First-principles data

Within LAK + Landauer transport, Mo at the Σ9 (221)[1-10] symmetric tilt grain boundary in fcc Ir (substituting for Ir, 2.25 solute atoms per nm²) (remark: the same calculation in r2SCAN missed its lab check on pure metals' clean boundaries; may not be converged) is found to have an increase in resistance-area product over the clean boundary of 0.119 fΩ m², an ASR (area-specific resistance) of 0.794 fΩ m², a 1 − T̄ (T̄ = mean electron transmission probability) of 60.5 % and a Landauer conductance per unit cross-sectional area of 0.7619 ×10¹⁵ S/m².
Within PBEsol + Landauer transport, Mg solute at the (11-23)[1-100] STGB in hcp Ru (substituting for Ru, 1.21 solute atoms per nm²) (remark: the same calculation in r2SCAN missed its lab check on pure metals' clean boundaries; may not be converged) is found to have an increase in resistance-area product over the clean boundary of 0.019 fΩ m², an ASR (area-specific resistance) of 0.666 fΩ m², a 1 − T̄ (T̄ = mean electron transmission probability) of 53.5 % and a Landauer conductance per unit cross-sectional area of 0.8033 ×10¹⁵ S/m².
Mo at the Σ7(321)[-111] symmetric tilt GB in fcc Rh (substituting for Rh, 3.7 solute atoms per nm²) was studied in LAK + Landauer transport (remark: the same calculation in r2SCAN missed its lab check on pure metals' clean boundaries; the solute hardly binds there; the solute's site lies off the boundary plane; may not be converged), where its increase in resistance-area product over the clean boundary equals 0.153 fΩ m², its ASR (area-specific resistance) equals 0.648 fΩ m², its 1 − T̄ (T̄ = mean electron transmission probability) equals 60.1 % and its Landauer conductance per unit cross-sectional area equals 0.9278 ×10¹⁵ S/m².
the bcc W Σ5 (310)[001] symmetrical tilt grain boundary containing H (interstitial, 6.3 solute atoms per nm²) was studied in r2SCAN + Landauer transport (remark: this method missed its lab check on pure metals' clean boundaries; the functionals differ widely on the added resistance; may not be converged), where its increase in resistance-area product over the clean boundary equals 0.050 fΩ m², its ASR (area-specific resistance) equals 1.19 fΩ m², its 1 − T̄ (T̄ = mean electron transmission probability) equals 50.8 % and its Landauer conductance per unit cross-sectional area equals 0.4284 ×10¹⁵ S/m².
Within r2SCAN + Landauer transport, substitutional Cl on Si sites at the (101) twin boundary in C54 TiSi2 (2.49 solute atoms per nm², with a the shortest axis and c the longest) (remark: this method missed its lab check on pure metals' clean boundaries; the solute hardly binds there; the solute's site lies off the boundary plane; may not be converged) is found to have an increase in resistance-area product over the clean boundary of 0.178 fΩ m², an ASR (area-specific resistance) of 1.16 fΩ m², a 1 − T̄ (T̄ = mean electron transmission probability) of 42.7 % and a Landauer conductance per unit cross-sectional area of 0.3685 ×10¹⁵ S/m².